Calculated properties

wet-etch step in which aqueous HF$_2$⁻ breaks the Si-H bond of SiGe (modeled as the cluster Si(GeH$_3$)(SiH$_3$)(OH)-H), 3 extra explicit H2O, [etchant] = 1 M, associative pathway / r²SCAN-D4/SMD//B3LYP-D4 (remark: this method missed its lab check) / relative Gibbs energy of the pre-reactive complex (25 °C, separated reactants as zero) 14.2 kJ mol⁻¹ / G(TS1) − G(separated reactants) for Si–F formation at 25 °C 42.8 kJ mol⁻¹ / Gibbs free energy change for forming the intermediate adduct from the separated reactants at 25 °C 34.4 kJ mol⁻¹ / free energy of the second transition state (Si–H bond breaking and hydrogen transfer) with respect to the isolated reactants at 25 °C 37.4 kJ mol⁻¹ / ΔG$_{PC}$ relative to isolated reactants (T = 25 °C) -68.8 kJ mol⁻¹
wurtzite aluminum nitride, point defect Y$_{Al}$, most stable configuration of each charge state / r2SCAN (remark: not checked against measurements) / lowest principal elastic dipole moment at charge 0 (positive sign: defect expands the lattice) 13.4 eV / intermediate principal elastic dipole component, charge 0 (sign convention: positive = expansive) 18.5 eV / maximum eigenvalue of the elastic dipole tensor P$_{ij}$ for q = 0 (positive = expansive) 18.5 eV
Co(CO)$_3$(NO)-adsorbed α-quartz SiO$_2$ (0001) surface, 9.7 geminal silanol groups/nm², adsorbed without dissociation, 0.70/nm² / RPBE-D3//r²SCAN+rVV10 (remark: the same calculation in r2SCAN+rVV10 missed its lab check) / electronic adsorption energy ΔE$_{ads}$, exothermic negative -0.39 eV
CC(C)O* → CCO* + C* on Mo(110) / non-spin-polarized r²SCAN+rVV10//rev-vdW-DF2 (remark: the same calculation in rev-vdW-DF2 missed its lab check; these minima needn't be the lowest) / forward activation energy from the local minimum immediately preceding the transition state 0.295 eV / reverse activation energy relative to the adjacent product-side local minimum 1.222 eV
gas-phase ion-pair formation e⁻ + Co(allyl)(CO)2 → Co(CO)2⁺ + allyl⁻ + e⁻ / ωB97M-V//ωB97X-D3(BJ) (remark: not checked against measurements; far from the other functionals) / 0 K thermochemical limit for the reaction 8.55 eV
reaction NbH$_4$(g) + e⁻ → NbH$_3$⁺(g) + H(g) + 2e⁻ / PBE0-D3(BJ)//ωB97X-D3(BJ) (remark: not checked against measurements) / 0 K thermochemical limit for the reaction 10.69 eV
clean (0001) surface of β-Si$_3$N$_4$, C atom (in C3H8Si; bonded to 2 H and Si, and to Si of the surface) of reacted SiMe3Cl (split into C3H8Si (on N and Si), H (on N) and Cl (on Si)), adsorbed at an areal density of 0.67/nm² / r²SCAN ΔSCF on r²SCAN+rVV10 geometries (remark: its lab check passed, but had no case like this; the surface is metastable, as it has a lower form; other products may be lower) / C 1s XPS binding energy referred to the vacuum level of the surface before adsorption and calibrated to a single measured peak 288.82 eV
vacancy-compensated Hf-doped rocksalt GaN (Hf on 6.25% and vacancies on 2.08% of all cation sites), σ = 0, single SQS configuration, Ga$_{44}$Hf$_3$N$_{48}$ / HSE06 on r²SCAN+rVV10 geometries (remark: the same calculation in r2SCAN+rVV10 missed its lab check) / energy relative to the wurtzite-type (B4) structure 780.3 meV per formula unit
free-standing (100) slab of polar orthorhombic (Pca21) Hf$_{0.5}$Zr$_{0.5}$O$_2$ with 6 cation layers, P ∥ c, alternating Hf/Zr planes, ε$_{biaxial}$ = +1.5%, clean / r²SCAN+rVV10 (remark: not checked against measurements; it may have no barrier to the lower form; only metastable) / cation sublattice layer spacing L1–L2 (L1 at the positive face of the polarization P) 2.628 Å / cation sublattice layer spacing L2–L3 (L1 at the positive face of the polarization P) 2.624 Å / cation sublattice layer spacing L3–L4 (L1 at the positive face of the polarization P) 2.616 Å / cation sublattice layer spacing L4–L5 (L1 at the positive face of the polarization P) 2.624 Å / cation sublattice layer spacing L5–L6 (L1 at the positive face of the polarization P) 2.635 Å
one Sn atom on a free-standing h-BN sheet, one layer thick, with a 21.8° grain boundary built from 5-7 dislocation cores with N-N bonds / rev-vdW-DF2 on r²SCAN+rVV10 geometries (remark: not checked against measurements) / permeation barrier through the sheet from the upper side, relative to the adsorption site where the atom lands 4.06 eV / ΔE‡ for upward passage through the sheet, relative to the landing site on the lower face 4.06 eV
S at the Cu(111)/TaN(0001) coincidence interface with Ta-terminated WC-type TaN, ground-state solute site, one solute per 0.66 nm² of interface, lattice-matched at 4:3 surface cells with a 30° twist, TaN strained by -0.6% and -0.6% / r2SCAN (remark: an idealized interface, with no sites tried inside the TaN) / minimum S-Cu distance from the solute 2.16 Å / minimum S-Ta distance from the solute 2.35 Å / Bader charge of solute S -1.03 e / V$_{Voronoi}$ of the S solute 13.4 Å^3
alpha-gallium nitride, point defect Al$_{i}$, Δμ$_i$ = 0 for all elements, relative to the elemental phases / r²SCAN with HSE06 band edges (remark: a lower state may be missing; an unsure finite-size correction; not checked against measurements) / defect formation energy E^f for a mid-gap Fermi level 3.47 eV / energetically most favorable charge state, Fermi level halfway between VBM and CBM 3 e